compound; symmetry; system; theory; remark; result
glassy InGaZnO4; -; "O atom (bonded to 1 In, 2 Ga and 1 Zn; 2.69 Å from the defect) at an O vacancy holding two H (charge 0; as two H on metals; the missing O was bonded to 2 In and 1 Ga; nearest metals In at 2.0 Å, Ga at 2.0 Å, In at 2.9 Å, Ga at 3.6 Å and Ga at 3.9 Å)"; LAK on r²SCAN geometries; "such values missed their lab check; a learned potential made the glass; includes a lasting rearrangement of the glass"; ¹⁷O quadrupole coupling C_Q (eQV_zz/h) -4.18 MHz
the gas-phase dissociative ionization e⁻ + PH2(NHMe) → PH(NHMe) + H⁺ + 2 e⁻; -; -; PBE0-D3(BJ)//ωB97X-D3(BJ); not checked against measurements; thermochemical threshold at 0 K 16.69 eV
gas-phase FeF2⁺ production via e⁻ + FeF2(CO) → FeF2⁺ + CO + 2e⁻; -; -; PBE0-D3(BJ)//ωB97X-D3(BJ); not checked against measurements; thermochemical threshold at 0 K 11.23 eV
aqueous [Ni(C2O4)(H2O)4] complex; -; "octahedral, triplet, ligand bound by 2 carboxyl O; ligand, in any protonation state: oxalate"; ωB97M-V/SMD//B3LYP-D4 with no outer waters; -; "Ni IAO atomic charge 1.39 e; intrinsic atomic orbital charge on the oxalate ligand -1.74 e; mean IAO fragment charge per aquo ligand 0.09 e; maximum hydrogen IAO charge 0.434 e; Ni spin population 1.77"
amorphous HfO2 with 6.7×10¹⁴ OH/cm²; -; (benzene)(1,3-cyclohexadiene)ruthenium adsorbed, lateral cell area 1.19 nm², under 10 Pa of gas; transition-state theory on optB88-vdW//r²SCAN+rVV10; "not checked against measurements; one patch of a glass that a learned potential made"; log10 of the equilibrium fractional coverage by the intact molecule at 250 °C, ignoring reactions -1.7
Heusler LuPd2Sn; -; structure optimized with r2SCAN; DFT-PBEsol; -; Fermi velocity averaged over the Fermi surface 6.39 ×10⁵ m/s
SiOCN (amorphous, 11 at% H, model formula Si40O40N18C10H14); -; reaction Si-O + NH3 → Si-NH2 + H-O of one molecule with one Si-O bond, at one 1.68 Å bond picked for a low transition state, with the attacked Si bonded to 2 O, 1 N and 1 C, and the leaving O to 2 Si at an angle of 153° to the bond; transition-state theory on r²SCAN+rVV10; "not checked against measurements; the glass is a bond-switching model; other bonds change too; may be several orders of magnitude too high; the highest of 2 saddles; no tunnelling or back reaction"; lg r at 25 °C (reaction frequency r per bond in s⁻¹, gas uptake equilibrated at 1 bar) -5.1
amorphous Ta2O5 with 4.7×10¹⁴ OH/cm²; -; reaction HfCp2Cl2 → Hf(C5H5)2Cl* + Cl* (HfCp2Cl2 = dichlorobis(cyclopentadienyl)hafnium), supercell area of 1.27 nm²; r²SCAN+rVV10; "this method missed its lab check on barriers; one patch of a glass that a learned potential made; the slab has a lower form"; "ΔE‡ (from the adsorbed state) 0.47 eV; saddle-point energy relative to the isolated reactants -1.00 eV"
a free-standing (110) film of 8 cation layers cut from polar orthorhombic (Pca21) Hf0.5Zr0.5O2; -; polar axis c, Hf and Zr in alternate planes, with 3 H2O taken up on each face per 37 Å² cell; r²SCAN on r²SCAN+rVV10 geometries; "not checked against measurements; sensitive to the arrangement of H"; absolute vacuum-level difference between the two surfaces 0.01 eV
amorphous gallium zinc oxide with an atomic Ga:Zn ratio of 2:1; -; "Ga atom (bonded to 4 O; 3.26 Å from the defect) at an O vacancy (charge +2; the missing O was bonded to 1 Ga and 2 Zn; nearest metals Ga at 1.9 Å, Zn at 2.9 Å, Ga at 2.9 Å, Zn at 3.0 Å and Zn at 3.1 Å)"; HSE06 on r²SCAN geometries; "such values missed their lab check; a learned potential made the glass; the sign means little, as η is near 1"; ⁷¹Ga QCC (C_Q) -18.4 MHz
the reaction Rh(cod)(Cp)* → Rh(cyclo[CH2CH2CHCHCH2CHCHCH])(Cp)* + H* on Rh(111) precovered with 5.7 NH per nm²; -; 1.57 nm² cell, cod: 1,5-cyclooctadiene; optB88-vdW//rev-vdW-DF2; the same calculation in rev-vdW-DF2 missed its lab check on clean surfaces' barriers; "Ea from the adsorbed reactant 1.48 eV; apparent activation energy relative to the gas-phase reactant 0.24 eV"
Si at the Σ7 (321)[-111] symmetric tilt grain boundary in bcc Mo; -; ground-state interstitial site, Γ = 1/0.93 atoms/nm²; DFT-r2SCAN; this method missed its lab check; segregation energy relative to a substitutional site in bulk Mo (negative = favorable segregation) -0.15 eV
β-silicon nitride; P63/m; carbon substituting for silicon, charge +1, spin 1/2, about Cs symmetry, nucleus: Si with 4 N at 1.73 Å, 1.73 Å from the atom with the most spin; r²SCAN on HSE06 geometries; -; atomic spin population (Voronoi partitioning) 0.004 electrons
clean (110) surface of tungsten; -; "reaction Ru(EtCp)2 → C14H17Ru* + H* (by C-H scission; Ru(EtCp)2 = bis(ethylcyclopentadienyl)ruthenium) at a full inhibitor layer of bis(dimethylamino)dimethylsilane (bound by SiMe2(NMe2)2 → SiC4H12N* + C2H6N*; 1.3 per nm²), less one molecule per cell,, lateral cell area 1.48 nm², under 10 Pa of gas"; transition-state theory on r²SCAN+rVV10; "not checked against measurements; assumes that the H is carried off; with estimated vibrations"; "log10(net TOF / s⁻¹) at 150 °C, without competing reactions 4.2; log10(net TOF / s⁻¹) at 250 °C, without competing reactions 4.1; log10(net TOF / s⁻¹) at 350 °C, without competing reactions 4.1"
Si2N2O with an amorphous structure; -; reaction Si-O + NH3 → Si-NH2 + H-O of one molecule with one Si-O bond, lowest located in a site search for this bond type; rev-vdW-DF2 on r²SCAN+rVV10 geometries; "the same calculation in r2SCAN+rVV10 missed its lab check on reaction energies; a learned potential made the glass; the attacked bond doesn't fully break"; reaction energy relative to the gas-phase molecule and the pristine glass (negative = exothermic) -0.24 eV
Pb2ZrTiO6; R3m; interstitial P; G0W0 from r²SCAN + r²SCAN relaxation energies; "a lower state may be missing; an unsure finite-size correction; the host's gap is unsure; not converged with the cell's size; not checked against measurements"; transition level (5+/3+) above Ev 2.12 eV